DFT results

Calculations on Cs$_2$PtTeO$_6$ (P$\bar{3}$m1, No. 164) with GGA-PBEsol yield an atomic volume of 19 Å^3/atom.

Calculations on PdNb$_2$Te$_6$ (C2/m, No. 12) (-3% axial strain in the [010] direction) with r2SCAN+rVV10 yield a mean density of states in a window of roughly ±0.2 eV centred on E$_F$ of 0.220 states/eV per atom, a ΔE vs. the undeformed cell of 6.486 meV/atom and a tension-positive uniaxial stress of -2.652 GPa.

Calculations on Hf$_6$PdSn (P3, No. 143) with GGA-PBEsol yield an atomic volume of 20 Å^3/atom.

With GGA-PBEsol, we obtain for GdKSe$_2$ (R$\bar{3}$m, No. 166) (cell parameters taken from GdTlSe$_2$) a total magnetic moment per atom of 1.8 μ_B/atom.

Calculations on C$_4$H$_3$IN$_2$ (Pnma, No. 62) with PBEsol+D3(BJ) (remark: doubtful: the cells may differ in a second way, such as a distortion that only some of them made, so their differences needn't come from the stated change) yield a theoretical bandgap of 2.6 eV.

Calculations on Ca$_2$MgAuN (P4/mmm, No. 123) with HSE yield a theoretical bandgap of 0.0 eV.

Calculations on BaCa2Al2Ga2 (R-3m) with SCAN+rVV10 yield a mean density of states in a window of roughly ±0.2 eV centred on E$_F$ of 0.493 states/eV per atom.

Calculations on MgCd3Se4 (P-4m2) with HSE yield a theoretical density of 4.957 g/cm3, a mean nearest-neighbor separation of 2.631 angstrom, a unit-cell edge length a of 4.318 angstrom, a c-axis length of 12.17 angstrom and a mean bond length between the Se site and its 4 nearest neighbours of 2.642 angstrom.